| Formula | Symmetry | Case | Functional | Mean electron mass [electron masses] |
|---|---|---|---|---|
| LiMg6GaO8 | P4/mmm | - | MS2 | 0.42 |
| SnSiO4 | P21/c | +1% [100] uniaxial strain | TPSS | 0.28 |